We ran phonons alone in r²SCAN, at 300 K on ZrTaSi (Pnma, no. 62) and found that its mean free path of electrons at 300 K in r2SCAN is 6.4 nm.